{"formula": "C14H22CuN4", "sg": "#2", "case": "P = 1 GPa", "xc": "r²SCAN+D3(BJ)-ATM", "net magnetic moment μ [μB per atom]": 0.02}
{"formula": "Ti5CrMn6", "sg": "#71", "case": "ε_[010] = -1.5%, uniaxial", "xc": "MACE-MPA-0 (machine-learned potential)", "energy relative to the unstrained structure [meV atom⁻¹]": 2.554, "σ_uniaxial (tensile > 0) [GPa]": -4.213}
{"formula": "Pd6NiGa", "sg": "#123", "xc": "DFT-r2SCAN", "D(E) averaged from about 0.2 eV below to about 0.2 eV above E_F [states/eV per atom]": 1.444}
{"formula": "HfMnCoPt", "sg": "#47", "case": "+0.5% isotropic strain within the (001) plane", "xc": "optB86b-vdW", "D(E) averaged from about 0.2 eV below to about 0.2 eV above E_F [states/eV per atom]": 0.659, "mean magnitude of the group velocity on the Fermi surface [10⁵ m/s]": 3.535, "spin polarization P close to the Fermi level [%]": -62.87, "maximum local spin moment [μ_B]": 3.045}
{"formula": "SrCu2Ga2", "sg": "#129", "xc": "HSE12", "volume [Å^3/atom]": 19.4}
{"formula": "Pu4BiPb3", "sg": "#221", "xc": "PBEsol+SOC", "remark": "not the ground state", "D(E) averaged from about 0.2 eV below to about 0.2 eV above E_F [states/eV per atom]": 4.072, "maximum local spin moment [μ_B]": 4.649, "largest single-atom μ_orb (magnitude) [μ_B]": 3.197}
{"formula": "TiAl5TaMn2", "sg": "#8", "xc": "DFT-r2SCAN", "D(E) averaged from about 0.2 eV below to about 0.2 eV above E_F [states/eV per atom]": 0.626}
{"formula": "Sn6TeSe", "sg": "Pmm2", "xc": "DFT (LDA)", "remark": "doubtful", "D(E) averaged from about 0.4 eV below to about 0.4 eV above E_F [states/eV per atom]": 0.406}